Calculated properties

Rb2CuScF6 (Fm-3m) was studied in r²SCAN, where its volume equals 15 Å³ per atom.